Calculated properties

With r2SCAN+rVV10, we obtain for an isolated slab with 6 metal-atom layers built from bulk ferroelectric Pca21 HfO2 in the (001) orientation (spontaneous polarization along c, positive termination gains 1 Cl⁻ and negative termination gains 1 H⁺, both per 26 Å²) (remark: not checked against measurements) a layer-averaged cation Bader charge (cation layer 1, numbered from the positive face of the polarisation) of 2.59 e, a layer-averaged cation Bader charge (cation layer 2, numbered from the positive face of the polarisation) of 2.66 e, a layer-averaged cation Bader charge (cation layer 3, numbered from the positive face of the polarisation) of 2.66 e, a layer-averaged cation Bader charge (cation layer 4, numbered from the positive face of the polarisation) of 2.66 e, a layer-averaged cation Bader charge (cation layer 5, numbered from the positive face of the polarisation) of 2.66 e and a layer-averaged cation Bader charge (cation layer 6, numbered from the positive face of the polarisation) of 2.62 e.
With transition-state theory with Eckart tunneling on ωB97M-V//ωB97X-D3(BJ), we obtain for the gas-phase silylation Ti(N(CH3)2)3Cp + SiH4 → Ti(N(CH3)2)2(SiH3)Cp + HN(CH3)2 (remark: not checked against measurements) a log₁₀[k_∞(100 °C)/(cm³ molec⁻¹ s⁻¹)] of -31.4, a log₁₀[k_∞(200 °C)/(cm³ molec⁻¹ s⁻¹)] of -27.6, a log₁₀[k_∞(300 °C)/(cm³ molec⁻¹ s⁻¹)] of -25.1 and a log₁₀[k_∞(400 °C)/(cm³ molec⁻¹ s⁻¹)] of -23.3.
With r2SCAN+rVV10, we obtain for a C atom (in CH3; bonded to 3 H, and to Si of the surface) of reacted AlMe3 (split into C2H6AlF (with F from the slab, with no bond to the surface) and CH3 (on Si)) on β-Si3N4(0001) with 6.0 F and 6.0 NH per nm² (coverage 0.67 × 10¹⁴ cm⁻²) (remark: other products may be lower) a d(C–H) of 1.09 angstrom, a distance from adsorbate C to the bonded surface Si atom of 1.87 angstrom and a height along the surface normal, measured from the adsorbate-free slab's topmost heavy atom of 0.4 angstrom.
Calculations on Si(100)-(2×1), with one H on each dimer atom, after replacing 1.7 H per nm² by F (1.18 nm² cell) with rev-vdW-DF2//r2SCAN+rVV10 (remark: r2SCAN+rVV10 missed its lab check on level shifts) yield a vacuum potential energy step change from the unmodified surface, relative to the deep-slab potential of 0.37 eV.
With LAK ΔSCF on r2SCAN geometries, we obtain for an O atom (neighbours Ga at 1.78 Å (which has 4 O), Zn at 1.91 Å (4 O), Zn at 2.03 Å (3 O); 2.67 Å from the defect) at an O vacancy holding one H (charge -1; as H on metal; the missing O was bonded to 1 In, 1 Ga and 2 Zn; nearest metals Zn at 1.8 Å, In at 2.0 Å, Ga at 2.2 Å, Zn at 2.3 Å and In at 3.4 Å) in a-InGaZnO4 model prepared by cooling at 270 K/ps (remark: not checked against measurements; a learned potential made the glass; it may ionize in a larger cell; metals trap two of the electrons, and in HSE06 such forms are almost never as stable as charge +1; includes a lasting rearrangement of the glass; without the cell's charged background, about 0.2 eV higher per unit of positive charge) an O 1s core-level binding energy shift relative to the O average in the defect-free film of -0.25 eV.
Calculations on the point defect Ge(Si) in cubic Mo3Si (Pm-3n) with RPBE (remark: not checked against measurements) yield a formation energy relative to the most stable Ge site in the extreme Mo-rich limit, where a native defect has zero formation energy of 0.00 eV, a formation energy relative to the most stable Ge site in the extreme Si-rich limit, where a native defect has zero formation energy of 0.00 eV and a formation energy above that of the most favorable Ge site, for chemical potentials at the middle of their allowed range of 0.00 eV.
With optB88-vdW//rev-vdW-DF2, we obtain for CHCCHCHCHO(ads) → CHCCHCHCO(ads) + H(ads) on the Mo(110) surface (remark: the same calculation in rev-vdW-DF2 missed its lab check) an E_a from the adsorbed reactant of 0.30 eV and a transition-state level on the energy profile, with the gas-phase reactant as zero of -5.66 eV.
Calculations on the reaction O-Hf(NEtMe)3* + OH → O-Hf(NEtMe)2(OH)* + NEtMe (ligand's substitution by a radical; following O-H* + Hf(NEtMe)4 → O-Hf(NEtMe)3* + HNEtMe; the grafted Hf is bonded to one O and one OH of the surface) on hydroxylated α-cristobalite SiO2(101) with 4.9 single silanols per nm² (lateral cell area of 1.63 nm²) with r2SCAN+rVV10 yield a ZPE correction to the reaction energy, separated reactants → separated products of 0.00 eV.
Calculations on tetragonal (P42/nmc) Hf0.5Zr0.5O2 with Sm on 18.8% of the cation sites and compensating vacancies on 4.69% of the O sites (stress-free, one quasi-random Hf13Zr13Sm6O61 cell) with r2SCAN+rVV10 (remark: this method missed its lab check; the tetragonal cell is distorted, and is tetragonal only on average; nearer to cubic than to tetragonal) yield a one third of the trace of the static dielectric tensor at fixed strain of 29.0, a smallest principal component of the clamped static dielectric tensor of 25.7, an intermediate principal static dielectric constant (strain-clamped) of 28.0 and a highest principal component of the static clamped-strain permittivity of 33.2.
With HSE06 ΔSCF on r2SCAN+rVV10 geometries, we obtain for a surface O atom (bonded to H and Al, and to Si of the adsorbate; 0.2 Å below the adsorbate-free surface's top heavy atom) beside intact adsorbed SiH2Cl2 on amorphous Al2O3 surface at a coverage of 7.2 OH per nm² (coverage 0.90 × 10¹⁴ cm⁻²) (remark: its lab check passed, but had no case like this; one small patch, and a learned potential made the glass; the surface is metastable, as it has a lower form; a bond of the surface opens) an O 1s BE (vs. E_vac of the adsorbate-free surface, one-point calibration to experiment) of 538.34 eV and an E_B(O 1s) − E_B(substrate O 1s) of 2.35 eV.
With r2SCAN+rVV10//rev-vdW-DF2, we obtain for *CCHCH2CHCCH2CH2CO + *O → *CCHCH2CHCCHCH2CO + *OH on Ir(111) (remark: not checked against measurements) a reaction energy at infinite separation of the adsorbed species of 0.13 eV.
With transition-state theory on r2SCAN+rVV10, we obtain for MoO2Cl2 adsorbed on a full inhibitor layer of pivalic acid (bound by tBuCOOH → C5H9O2* + ½ H2; 3.9 per nm²) on clean (100)-oriented TiN surface (slab cell with a surface area of 1.78 nm²) (remark: not checked against measurements; the adsorbed precursor is ionized, so this holds only at about one per cell; the reference layer relaxed to a lower form; with estimated vibrations) an Arrhenius desorption activation energy of the intact molecule at 400 °C of 0.52 eV, a log10(A_des / s⁻¹) for molecular desorption at 400 °C of 16.4, a lg(k_des/s⁻¹), molecular desorption, T = 250 °C of 11.4 and a lg(k_des/s⁻¹), molecular desorption, T = 400 °C of 12.6.
Calculations on the Σ99 (771)[1-10] symmetric tilt grain boundary in diamond-cubic C with DFT-PBEsol (remark: not checked against measurements; a lower structure may exist) yield a γ_GB of 2.393 J/m².
Calculations on the point defect Be(Ga) in GaAs (charge -1, Td symmetry, local vibrational mode: the only one, 3-fold degenerate) with RPBE at r2SCAN's lattice yield an ω_harm (64-site cell, 1 k-point) of 491 cm-1.
Calculations on F on O's site in amorphous Ga-Zn oxide (Ga:Zn = 5:1) (at an O site originally bonded to Ga at 1.83 Å, Ga at 1.86 Å, Ga at 1.93 Å) with HISS (remark: a learned potential made the glass; not checked against measurements; one site in one model; the ion has left its site, so it's more like an interstitial near a neutral vacancy) yield a transition level (-1/+1) below E_c of 0.20 eV.
Calculations on B33 TiNi (Cmcm) (r²SCAN geometry, a < c < b setting) with PBEsol + Boltzmann transport with a constant relaxation time (remark: the same calculation in r2SCAN missed its lab check on Hall coefficients for a constant mean free path) yield an ordinary low-field Hall coefficient R_H for B ∥ a at 295 K (negative for electrons) of -7.21 ×10⁻¹⁰ m³/C, an ordinary Hall effect (OHE) coefficient in a weak b-axis magnetic field at 295 K (negative for electrons) of 3.49 ×10⁻¹⁰ m³/C, an ordinary Hall coefficient R_0 in the low-field limit (T = 295 K, H ∥ c, negative for electrons) of -4.75 ×10⁻¹⁰ m³/C and an orientation-averaged normal Hall coefficient at 295 K (low field, negative for n-type conduction) of -2.82 ×10⁻¹⁰ m³/C.